r²SCAN predicts that orthorhombic Mo₅Nb(001) surface (space group #65) has a surface energy of 2.94 J/m2.

r2SCAN+rVV10 gives trigonal Ba₂H₆Mg(0001) surface (space group #164) a surface energy of 0.50 J/m2.

r²SCAN gives the (110) surface of Ca5Al6O14 (space group Cmc21) a surface energy of 1.29 J/m2.

r²SCAN predicts that orthorhombic HgLaRh(131) surface (space group #63) has a surface energy of 0.85 J/m2.